## monoclinic Na2HgSiS3Se (space group No. 8)
DFT-PBEsol results
mean distance from the Na site to its 4 nearest neighbours: 2.849 Å